Simulation summary

| compound | space group | system | functional | remark | highest spin moment of any atom [μB] | measured |
|---|---|---|---|---|---|---|
| triclinic Ba₂MnAs₂O₈ | P-1, no. 2 | - | TASK | - | 4.620 | - |
| YAB (YAl3B4O12) | R32 | Ge substituting for B (site 1 of 2), 1 in 8 | mBJ | doubtful: differences from other cells or methods may come from unequal k-meshes, smearings or other settings | 0.437 | - |
| triclinic CoSb₂F₁₂ | P-1, no. 2 | freestanding sheet, 2 monolayers | DFT-LDA | - | 2.601 | - |
| cubic YFeF₆ (110) | Fm-3m, no. 225 | 8.7 Å thick film | LDA+U | - | 4.256 | - |
| cubic HoB₁₂ (001) | Fm-3m, no. 225 | 7.4 Å thick film | PBEsol+U | - | 3.991 | - |
| FrOsF6 | R-3 | (11-20) surface, 8.1 Å film | r2SCAN meta-GGA | - | 1.658 | - |
| monoclinic Cu₂Ge₃O₈ (100) | C2/m, no. 12 | 9.6 Å thick film | HSE06 hybrid DFT | not the ground state | 0.782 | - |
| trigonal Li₁₄Mn₂O₉ | P-3, no. 147 | - | HSE12s | - | 4.152 | - |
| scheelite-type SrMoO₄ | I4₁/a, no. 88 | substitutional H on the O site, 12.5% H doping | MS1 | doubtful: differences from other cells or methods may come from unequal k-meshes, smearings or other settings | 0.730 | - |
| trigonal NaCrSe₂ | P-3m1, no. 164 | - | DFT-LDA | - | 3.358 | NaCrSe2 (R-3m): ordered moment 2.3 μB (for Cr, neutron diffraction) |
| rhombohedral CoCuF₆ | R-3, no. 148 | - | HSE06 hybrid DFT | doubtful | 3.260 | - |
| monoclinic SrLaFeSnO₆ | Pc, no. 7 | neutral vacancy on the Fe sublattice, calculated in a cell of 40 atoms | DFT (PBEsol) | not the ground state | 3.076 | - |
| hexagonal La₃NiInS₇ | P6₃, no. 173 | substitutional Cl on the S site (site 1 of 3), 1/14 substitution | r2SCAN+rVV10 | not the ground state; doubtful: the run may have ended in a false, metastable or unconverged electronic or spin state | 1.194 | - |
| orthorhombic MnGa₂SbO₈ | Cmmm, no. 65 | - | HISS | - | 2.726 | - |
| monoclinic Eu₂SiS₄ | P2₁/m, no. 11 | - | DFT (PBEsol) | - | 6.851 | - |
| hexagonal TbH₃O₃ | - | - | DFT (PBEsol) | - | 5.879 | - |